Formula & Symmetry & Theory & Result \\
\hline
Ac$_2$MgCrO$_6$ & P2$_1$/c, no. 14 & r²SCAN+U & Cr NQCC (absolute value) 33.3 MHz; highest nuclear quadrupole resonance frequency of chromium 16.7 MHz; principal EFG component V$_{zz}$ at the Ac site -4.25 ×10²¹ V/m²; quadrupole asymmetry parameter for actinium 0.74 \\
C$_{18}$H$_{28}$N$_2$O$_2$ & P$\bar{1}$, no. 2 & r²SCAN+rVV10 & N NQCC (absolute value) 4.85 MHz; highest nuclear quadrupole resonance frequency of nitrogen 3.71 MHz \\
MgAu$_2$Ga & P6$_3$/mmc, no. 194 & r²SCAN & Ga NQCC (absolute value) 51.2 MHz; highest nuclear quadrupole resonance frequency of gallium 25.6 MHz \\
MgMn$_3$TiO$_8$ & C2/m, no. 12 & r²SCAN+U & Ti NQCC (absolute value) 33.6 MHz; highest nuclear quadrupole resonance frequency of titanium 7.03 MHz \\
Mn$_2$BrCl$_4$ & Fdd2, no. 43 & r²SCAN+U+rVV10 & Br NQCC (absolute value) 220 MHz; highest nuclear quadrupole resonance frequency of bromine 115 MHz \\
BiAlCl$_6$ & P2$_1$/c, no. 14 & r²SCAN+rVV10 & Al NQCC (absolute value) 2.83 MHz; highest nuclear quadrupole resonance frequency of aluminum 0.812 MHz \\
Nb2NiSe5 & Cmcm & r²SCAN+rVV10 & Nb NQCC (absolute value) 31.1 MHz; highest nuclear quadrupole resonance frequency of niobium 5.07 MHz \\
VNi$_7$As$_2$ & I4/mmm, no. 139 & r²SCAN & As NQCC (absolute value) 0.928 MHz; highest nuclear quadrupole resonance frequency of arsenic 0.464 MHz \\
Ca$_2$GdBiO$_6$ & R3, no. 146 & r²SCAN & Bi NQCC (absolute value) 23.6 MHz; highest nuclear quadrupole resonance frequency of bismuth 3.93 MHz \\
Ba$_2$PdZn$_7$ & P$\bar{4}$m2, no. 115 & r²SCAN & Pd NQCC (absolute value) 75.2 MHz; highest nuclear quadrupole resonance frequency of palladium 22.6 MHz \\
CaLaGa$_3$S$_7$ & P2$_1$, no. 4 & r²SCAN & La NQCC (absolute value) 49.2 MHz; highest nuclear quadrupole resonance frequency of lanthanum 9.70 MHz \\
K$_2$CoBr$_2$F$_2$ & C2/m, no. 12 & r²SCAN+U & Co NQCC (absolute value) 98.2 MHz; highest nuclear quadrupole resonance frequency of cobalt 20.8 MHz; principal EFG component V$_{zz}$ at the Br site -10.6 ×10²¹ V/m²; quadrupole asymmetry parameter for bromine 0.45; Br NQCC (absolute value) 79.0 MHz; highest nuclear quadrupole resonance frequency of bromine 40.8 MHz \\
MgIn2Ga6 & P6/mmm & r²SCAN & In NQCC (absolute value) 38.7 MHz; highest nuclear quadrupole resonance frequency of indium 6.45 MHz; principal EFG component V$_{zz}$ at the Ga site 1.48 ×10²¹ V/m²; quadrupole asymmetry parameter for gallium 0.93; Ga NQCC (absolute value) 6.11 MHz; highest nuclear quadrupole resonance frequency of gallium 3.46 MHz \\
Y$_3$Mg$_2$Ir$_2$PdZn & Amm2, no. 38 & r²SCAN & Pd NQCC (absolute value) 84.7 MHz; highest nuclear quadrupole resonance frequency of palladium 23.4 MHz; principal EFG component V$_{zz}$ at the Zn site -1.75 ×10²¹ V/m²; quadrupole asymmetry parameter for zinc 0.13; Zn NQCC (absolute value) 5.17 MHz; highest nuclear quadrupole resonance frequency of zinc 1.54 MHz \\
Mg$_6$VH$_{16}$ & Fm$\bar{3}$m, no. 225 & r²SCAN & V NQCC (absolute value) 0.086 MHz; highest nuclear quadrupole resonance frequency of vanadium 0.018 MHz \\
Ba6SrMg2 & C2/m & r²SCAN & Mg NQCC (absolute value) 1.46 MHz; highest nuclear quadrupole resonance frequency of magnesium 0.402 MHz \\
Mg$_2$GeO$_4$ & Fddd, no. 70 & r²SCAN & Ge NQCC (absolute value) 28.4 MHz; highest nuclear quadrupole resonance frequency of germanium 4.64 MHz; principal EFG component V$_{zz}$ at the O site 7.55 ×10²¹ V/m²; quadrupole asymmetry parameter for oxygen 0.44; O NQCC (absolute value) 4.67 MHz; highest nuclear quadrupole resonance frequency of oxygen 1.35 MHz \\
Ruddlesden–Popper Li$_2$SrNb$_2$O$_7$ & I4/mmm, no. 139 & r²SCAN & Sr NQCC (absolute value) 2.55 MHz; highest nuclear quadrupole resonance frequency of strontium 0.425 MHz; principal EFG component V$_{zz}$ at the Nb site -5.07 ×10²¹ V/m²; quadrupole asymmetry parameter for niobium 0.00; Nb NQCC (absolute value) 39.2 MHz; highest nuclear quadrupole resonance frequency of niobium 6.54 MHz \\
Ti$_6$PdPt & Pm$\bar{3}$, no. 200 & r²SCAN & Pd NQCC (absolute value) 8.37 MHz; highest nuclear quadrupole resonance frequency of palladium 2.44 MHz \\
Ba$_2$CaAu$_2$ & P4/mbm, no. 127 & r²SCAN & Ca NQCC (absolute value) 1.08 MHz; highest nuclear quadrupole resonance frequency of calcium 0.232 MHz \\
pseudobrookite MgTi$_2$O$_5$ & - & r²SCAN & Ti NQCC (absolute value) 10.3 MHz; highest nuclear quadrupole resonance frequency of titanium 2.20 MHz \\
MgMnV$_5$O$_{12}$ & P1, no. 1 & r²SCAN+U & Mn NQCC (absolute value) 33.6 MHz; highest nuclear quadrupole resonance frequency of manganese 9.45 MHz \\
CsHgInBr$_4$ & C2/m, no. 12 & r²SCAN+rVV10 & In NQCC (absolute value) 76.2 MHz; highest nuclear quadrupole resonance frequency of indium 12.6 MHz \\
Ta$_2$Mn$_3$Ni & R$\bar{3}$m, no. 166 & r²SCAN & Mn NQCC (absolute value) 16.2 MHz; highest nuclear quadrupole resonance frequency of manganese 4.69 MHz; principal EFG component V$_{zz}$ at the Ni site -1.24 ×10²¹ V/m²; quadrupole asymmetry parameter for nickel 0.16; Ni NQCC (absolute value) 4.86 MHz; highest nuclear quadrupole resonance frequency of nickel 2.44 MHz \\